DFT results

DFT (r2SCAN) run on C11b NbSi2 [I4/mmm], (001) surface, 16.3 Å film finished: work function = 4.20 eV [experiment: NbSi2 (P6222): work function 4.2 eV]
BLYP run on FePdNi [Imm2], (010) surface, 3.5 Å thick film finished: work function = 4.07 eV